Calculated properties

With r²SCAN, we obtain for LaNiGe2Sn (space group I4mm) a density of electronic states g(E) within roughly 0.2 eV on either side of the Fermi level of 0.260 states/eV per atom.

With HSE12, we obtain for Ni7Ge (space group Fm-3m) ((001) plane strained biaxially by +3.6%) a net spin moment of 0.8 Bohr magnetons per atom.

With optB88-vdW, we obtain for Hf3ZrCl8 (space group R3m) a formation enthalpy of -1.8 eV per atom.

With r²SCAN, we obtain for cooperite (PtS) a unit-cell parameter a of 3.496 Å, a c lattice constant of 6.112 Å, a crystallographic density Dx of 10.10 g/cm^3, a mean distance to the closest neighbouring atom of 2.322 Å and a mean nearest-neighbour (NN) distance of sulfur for a coordination number of 4 of 2.322 Å. Experimentally, it has a = 3.47, c = 6.11 Å (cooperite, tetragonal) and a density of 10.04 g/cm³ (cooperite, tetragonal).